Computed values

According to r2SCAN, Nb solute at the (21-31) twin boundary in hexagonal close-packed Ru (Ru substitutional site, 1.6 Å off the boundary plane, 1 solute/0.93 nm²) (remark: this method missed its lab check) has an E_seg relative to a substitutional site in bulk Ru (negative if bound) of -0.59 eV.